Calculated properties

Crystal; Space group; Case; Method; Density of states N(E) averaged over approximately EF ± 0.4 eV [states/eV per atom]; Spin polarisation near the Fermi level [%]; Maximum local spin moment [Bohr magnetons]
tetragonal OsCoBa₂O₆; P4/mmm; P4/mmm order with 33% unlike pairs; HSE06; 0.143; 76.74; 2.129